r²SCAN+D3(BJ) predicts that orthorhombic NbWMo2S8 (Pmm2) has a length of lattice vector a of 3.213 Å, a b of 12.18 Å, a c-axis lattice parameter of 5.570 Å, a density ρ of 5.525 g/cm^3, a mean distance to the closest neighbouring atom of 2.409 Å and a d_min(W–first shell) of 2.404 Å.

PBEsol predicts that hexagonal Ru3Pt (P-6m2) has a length of lattice vector a of 2.707 Å, a c-axis lattice parameter of 17.32 Å, a density ρ of 15.05 g/cm^3, a mean distance to the closest neighbouring atom of 2.637 Å, a d_min(Pt–first shell) of 2.707 Å and a maximum distance from Pt to its first-shell neighbors of 2.750 Å.

PBE+D3(BJ) predicts that PtSeTe (P3m1) has a length of lattice vector a of 3.923 Å, a c-axis lattice parameter of 4.910 Å, a density ρ of 10.19 g/cm^3 and a mean distance to the closest neighbouring atom of 2.611 Å.

r2SCAN gives chalcopyrite AgGaTe2 a length of lattice vector a of 6.356 Å, a c-axis lattice parameter of 12.14 Å, a density ρ of 5.862 g/cm^3 and a mean distance to the closest neighbouring atom of 2.678 Å. In experiments on AgGaTe2 (I-42d), a = 6.301, c = 11.96 Å (chalcopyrite, 298 K) and the density is 6.05 g/cm³ (chalcopyrite, X-ray).

PBEsol gives rhombohedral MgZnO2 (R-3m) a length of lattice vector a of 3.007 Å, a c-axis lattice parameter of 14.62 Å, a density ρ of 5.296 g/cm^3, a mean distance to the closest neighbouring atom of 2.112 Å, a d_min(Mg–first shell) of 2.104 Å and a maximum distance from Mg to its first-shell neighbors of 2.104 Å.

PBE+U predicts that Li2Mn2BiO6 (C2/m) has a length of lattice vector a of 5.756 Å, a b of 9.318 Å, a c-axis lattice parameter of 5.472 Å and a conventional unit cell angle β of 110.4 °.

rev-vdW-DF2 predicts that tetragonal GeZnSe2 (P4mm) (under 6 GPa pressure) has a length of lattice vector a of 4.788 Å, a c-axis lattice parameter of 3.486 Å and a density ρ of 6.151 g/cm^3.

PBEsol gives tetragonal Hf2Ag (I4/mmm) (under 6 GPa pressure) a length of lattice vector a of 3.132 Å, a c-axis lattice parameter of 11.61 Å, a density ρ of 13.55 g/cm^3, a mean distance to the closest neighbouring atom of 2.921 Å, a d_min(Ag–first shell) of 2.921 Å and a maximum distance from Ag to its first-shell neighbors of 3.132 Å.

PBEsol predicts that trigonal Ta3Nb4VC4 (P3m1) has a length of lattice vector a of 3.081 Å, a c-axis lattice parameter of 19.50 Å, a density ρ of 10.49 g/cm^3 and a mean distance to the closest neighbouring atom of 2.155 Å.

r2SCAN predicts that an atomically thin sheet of WMoReS6 (in-plane uniaxial ε = -1.2%, ⊥ shortest lattice translation) has a length of lattice vector a of 3.191 Å, a b of 16.59 Å, a mean distance to the closest neighbouring atom of 2.384 Å, a thickness d from the bottommost to the topmost atom of 3.132 Å, a d_min(W–first shell) of 2.392 Å and a maximum distance from W to its first-shell neighbors of 2.417 Å.

PBE predicts that monoclinic In3Ga3As5Sb (Pm) has a length of lattice vector a of 7.426 Å, a b of 4.276 Å, a c-axis lattice parameter of 10.46 Å, a density ρ of 5.248 g/cm^3, a mean distance to the closest neighbouring atom of 2.570 Å and a conventional unit cell angle β of 90.41 °.

PBE predicts that trigonal Cu2InAlO4 (P-3m1) (under 4.5 GPa pressure) has a length of lattice vector a of 3.065 Å, a c-axis lattice parameter of 11.63 Å, a density ρ of 5.843 g/cm^3, a mean distance to the closest neighbouring atom of 1.905 Å, a d_min(O–first shell) of 1.849 Å and a maximum distance from O to its first-shell neighbors of 1.988 Å.